compound  space group  case  functional  remark  ⁴⁵Sc hyperfine tensor eigenvalue closest to zero [MHz]  ⁴⁵Sc A-tensor principal component of intermediate magnitude [MHz]  ⁴⁵Sc A-tensor principal component of largest magnitude [MHz]  core contribution to the ⁴⁵Sc Fermi contact term [MHz]
MgO  Fm-3m  B on Mg's site next to Sc on Mg's site, charge +1, spin 1/2, about Cs symmetry, nucleus: Sc with 6 O at 2.04 to 2.19 Å, part of the defect, 3.45 Å from the atom with the most spin  HSE06  transition-metal guests' couplings missed their lab check  -0.28  -1.59  -1.72  0.43